First-principles data

Crystal & Case & Method & Remark & Frozen-fragment dissociation energy for loss of neutral SiF2 [eV] \\
\hline
pristine Si(100) in the p(2×2) buckled-dimer reconstruction after an uptake of 8.5 F atoms nm⁻² & recoil ejection of SiF2 from the surface, kick along the outward normal to the group SiF2 as a whole, which has 2 Si-Si bonds to the surface and whose Si lies 1.49 Å below the highest atom, 1.18 nm² cell at 0 K & PBEsol on r2SCAN geometries & the same calculation in r2SCAN missed its lab check on differences between elements' cohesive energies & 3.24 \\